{"compound": "Sc3As2", "space_group": "Pnma", "system": "r2SCAN structure, axes b < a < c", "method": "HSE06 + Boltzmann transport with a constant mean free path", "remark": "not checked against measurements", "transverse orbital magnetoresistance Δρ/ρ (averaged over three axes, with field times mean free path at 100 T nm) [%]": 1.1, "transverse orbital magnetoresistance Δρ/ρ (averaged over three axes, with field times mean free path at 1000 T nm) [%]": 44, "longitudinal orbital magnetoresistance Δρ/ρ (averaged over three axes, with field times mean free path at 100 T nm) [%]": 0.41, "longitudinal orbital magnetoresistance Δρ/ρ (averaged over three axes, with field times mean free path at 1000 T nm) [%]": 15}
{"compound": "La₂Zn₅Sn", "space_group": "Cmcm", "system": "r²SCAN geometry, a < c < b setting", "method": "r²SCAN + Boltzmann transport with a constant mean free path", "remark": "not checked against measurements", "transverse orbital magnetoresistance Δρ/ρ (averaged over three axes, with field times mean free path at 100 T nm) [%]": 3.1, "transverse orbital magnetoresistance Δρ/ρ (averaged over three axes, with field times mean free path at 1000 T nm) [%]": 74, "longitudinal orbital magnetoresistance Δρ/ρ (averaged over three axes, with field times mean free path at 100 T nm) [%]": 1.6, "longitudinal orbital magnetoresistance Δρ/ρ (averaged over three axes, with field times mean free path at 1000 T nm) [%]": 32}
{"compound": "PdP₃", "space_group": "Im3̄", "system": "after r2SCAN structural relaxation", "method": "r²SCAN + Boltzmann transport with a constant mean free path", "remark": "not checked against measurements", "transverse orbital magnetoresistance Δρ/ρ (averaged over three axes, with field times mean free path at 100 T nm) [%]": 3.5, "transverse orbital magnetoresistance Δρ/ρ (averaged over three axes, with field times mean free path at 1000 T nm) [%]": 72, "longitudinal orbital magnetoresistance Δρ/ρ (averaged over three axes, with field times mean free path at 100 T nm) [%]": 2.1, "longitudinal orbital magnetoresistance Δρ/ρ (averaged over three axes, with field times mean free path at 1000 T nm) [%]": 32}
{"compound": "ScOsGe", "space_group": "P6̄2m", "system": "after r2SCAN structural relaxation", "method": "r²SCAN + Boltzmann transport with a constant mean free path", "remark": "not checked against measurements", "transverse orbital magnetoresistance Δρ/ρ (averaged over three axes, with field times mean free path at 100 T nm) [%]": 0.96, "transverse orbital magnetoresistance Δρ/ρ (averaged over three axes, with field times mean free path at 1000 T nm) [%]": 44, "longitudinal orbital magnetoresistance Δρ/ρ (averaged over three axes, with field times mean free path at 100 T nm) [%]": 0.60, "longitudinal orbital magnetoresistance Δρ/ρ (averaged over three axes, with field times mean free path at 1000 T nm) [%]": 23}
{"compound": "ScIrGe", "space_group": "Pnma", "system": "r2SCAN-relaxed structure, b < a < c", "method": "PBEsol + Boltzmann transport with a constant mean free path", "remark": "not checked against measurements", "transverse orbital magnetoresistance Δρ/ρ (averaged over three axes, with field times mean free path at 100 T nm) [%]": 0.91, "transverse orbital magnetoresistance Δρ/ρ (averaged over three axes, with field times mean free path at 1000 T nm) [%]": 37, "longitudinal orbital magnetoresistance Δρ/ρ (averaged over three axes, with field times mean free path at 100 T nm) [%]": 0.36, "longitudinal orbital magnetoresistance Δρ/ρ (averaged over three axes, with field times mean free path at 1000 T nm) [%]": 9.5}
{"compound": "Ba2Pd", "space_group": "Pnma", "system": "r2SCAN structure, axes b < a < c", "method": "r²SCAN+SOC + Boltzmann transport with a constant mean free path", "remark": "not checked against measurements", "transverse orbital magnetoresistance Δρ/ρ (averaged over three axes, with field times mean free path at 100 T nm) [%]": 3.4, "transverse orbital magnetoresistance Δρ/ρ (averaged over three axes, with field times mean free path at 1000 T nm) [%]": 86, "longitudinal orbital magnetoresistance Δρ/ρ (averaged over three axes, with field times mean free path at 100 T nm) [%]": 1.1, "longitudinal orbital magnetoresistance Δρ/ρ (averaged over three axes, with field times mean free path at 1000 T nm) [%]": 19}
{"compound": "CaNi₂Ge₂", "space_group": "I4/mmm", "system": "after r2SCAN structural relaxation", "method": "r²SCAN + Boltzmann transport with a constant mean free path", "remark": "not checked against measurements", "transverse orbital magnetoresistance Δρ/ρ (averaged over three axes, with field times mean free path at 100 T nm) [%]": 1.1, "transverse orbital magnetoresistance Δρ/ρ (averaged over three axes, with field times mean free path at 1000 T nm) [%]": 32, "longitudinal orbital magnetoresistance Δρ/ρ (averaged over three axes, with field times mean free path at 100 T nm) [%]": 0.63, "longitudinal orbital magnetoresistance Δρ/ρ (averaged over three axes, with field times mean free path at 1000 T nm) [%]": 15}
{"compound": "L21 LuAu₂In", "system": "after r2SCAN structural relaxation", "method": "PBEsol + Boltzmann transport with a constant mean free path", "remark": "not checked against measurements", "transverse orbital magnetoresistance Δρ/ρ (averaged over three axes, with field times mean free path at 100 T nm) [%]": 2.0, "transverse orbital magnetoresistance Δρ/ρ (averaged over three axes, with field times mean free path at 1000 T nm) [%]": 47, "longitudinal orbital magnetoresistance Δρ/ρ (averaged over three axes, with field times mean free path at 100 T nm) [%]": 1.4, "longitudinal orbital magnetoresistance Δρ/ρ (averaged over three axes, with field times mean free path at 1000 T nm) [%]": 21}
{"compound": "YVB4", "space_group": "Pbam", "system": "r2SCAN structure, axes c < a < b", "method": "HSE06 + Boltzmann transport with a constant mean free path", "remark": "not checked against measurements", "transverse orbital magnetoresistance Δρ/ρ (averaged over three axes, with field times mean free path at 100 T nm) [%]": 4.3, "transverse orbital magnetoresistance Δρ/ρ (averaged over three axes, with field times mean free path at 1000 T nm) [%]": 130, "longitudinal orbital magnetoresistance Δρ/ρ (averaged over three axes, with field times mean free path at 100 T nm) [%]": 2.2, "longitudinal orbital magnetoresistance Δρ/ρ (averaged over three axes, with field times mean free path at 1000 T nm) [%]": 28}
{"compound": "TaNi2Te2", "space_group": "Pnma", "system": "r2SCAN structure, axes b < a < c", "method": "PBEsol + Boltzmann transport with a constant mean free path", "remark": "not checked against measurements; without dispersion, so weakly bound layers or chains may lie too far apart", "transverse orbital magnetoresistance Δρ/ρ (averaged over three axes, with field times mean free path at 100 T nm) [%]": 1.5, "transverse orbital magnetoresistance Δρ/ρ (averaged over three axes, with field times mean free path at 1000 T nm) [%]": 50, "longitudinal orbital magnetoresistance Δρ/ρ (averaged over three axes, with field times mean free path at 100 T nm) [%]": 0.84, "longitudinal orbital magnetoresistance Δρ/ρ (averaged over three axes, with field times mean free path at 1000 T nm) [%]": 13}
{"compound": "HfRuP", "space_group": "P6̄2m", "system": "after r2SCAN structural relaxation", "method": "LAK + Boltzmann transport with a constant mean free path", "remark": "not checked against measurements", "transverse orbital magnetoresistance Δρ/ρ (averaged over three axes, with field times mean free path at 100 T nm) [%]": 2.4, "transverse orbital magnetoresistance Δρ/ρ (averaged over three axes, with field times mean free path at 1000 T nm) [%]": 55, "longitudinal orbital magnetoresistance Δρ/ρ (averaged over three axes, with field times mean free path at 100 T nm) [%]": 1.2, "longitudinal orbital magnetoresistance Δρ/ρ (averaged over three axes, with field times mean free path at 1000 T nm) [%]": 25}
{"compound": "Pd₃Pb₂As", "space_group": "Cmc2₁", "system": "crystal structure from r²SCAN, lattice constants ordered c < b < a", "method": "HSE06 + Boltzmann transport with a constant mean free path", "remark": "not checked against measurements", "transverse orbital magnetoresistance Δρ/ρ (averaged over three axes, with field times mean free path at 100 T nm) [%]": 1.9, "transverse orbital magnetoresistance Δρ/ρ (averaged over three axes, with field times mean free path at 1000 T nm) [%]": 44, "longitudinal orbital magnetoresistance Δρ/ρ (averaged over three axes, with field times mean free path at 100 T nm) [%]": 0.62, "longitudinal orbital magnetoresistance Δρ/ρ (averaged over three axes, with field times mean free path at 1000 T nm) [%]": 12}
{"compound": "Zr₅Sn₄", "space_group": "P6₃/mcm", "system": "after r2SCAN structural relaxation", "method": "PBEsol + Boltzmann transport with a constant mean free path", "remark": "not checked against measurements", "transverse orbital magnetoresistance Δρ/ρ (averaged over three axes, with field times mean free path at 100 T nm) [%]": 5.4, "transverse orbital magnetoresistance Δρ/ρ (averaged over three axes, with field times mean free path at 1000 T nm) [%]": 93, "longitudinal orbital magnetoresistance Δρ/ρ (averaged over three axes, with field times mean free path at 100 T nm) [%]": 2.3, "longitudinal orbital magnetoresistance Δρ/ρ (averaged over three axes, with field times mean free path at 1000 T nm) [%]": 28}
{"compound": "Li2AuGa", "space_group": "F-43m", "system": "r2SCAN structure", "method": "HSE06 + Boltzmann transport with a constant mean free path", "remark": "not checked against measurements", "transverse orbital magnetoresistance Δρ/ρ (averaged over three axes, with field times mean free path at 100 T nm) [%]": 0.38, "transverse orbital magnetoresistance Δρ/ρ (averaged over three axes, with field times mean free path at 1000 T nm) [%]": 15, "longitudinal orbital magnetoresistance Δρ/ρ (averaged over three axes, with field times mean free path at 100 T nm) [%]": 0.29, "longitudinal orbital magnetoresistance Δρ/ρ (averaged over three axes, with field times mean free path at 1000 T nm) [%]": 9.0}
{"compound": "LiMg2Tl", "space_group": "Fm-3m", "system": "r2SCAN structure", "method": "r²SCAN+SOC + Boltzmann transport with a constant mean free path", "remark": "not checked against measurements; the lattice has imaginary phonons at 295 K in one or more functionals", "transverse orbital magnetoresistance Δρ/ρ (averaged over three axes, with field times mean free path at 100 T nm) [%]": 1.9, "transverse orbital magnetoresistance Δρ/ρ (averaged over three axes, with field times mean free path at 1000 T nm) [%]": 64, "longitudinal orbital magnetoresistance Δρ/ρ (averaged over three axes, with field times mean free path at 100 T nm) [%]": 1.0, "longitudinal orbital magnetoresistance Δρ/ρ (averaged over three axes, with field times mean free path at 1000 T nm) [%]": 27}
{"compound": "Li₂Pd₃B", "space_group": "P4₃32", "system": "after r2SCAN structural relaxation", "method": "r²SCAN+SOC + Boltzmann transport with a constant mean free path", "remark": "not checked against measurements", "transverse orbital magnetoresistance Δρ/ρ (averaged over three axes, with field times mean free path at 100 T nm) [%]": 3.7, "transverse orbital magnetoresistance Δρ/ρ (averaged over three axes, with field times mean free path at 1000 T nm) [%]": 110, "longitudinal orbital magnetoresistance Δρ/ρ (averaged over three axes, with field times mean free path at 100 T nm) [%]": 1.4, "longitudinal orbital magnetoresistance Δρ/ρ (averaged over three axes, with field times mean free path at 1000 T nm) [%]": 18}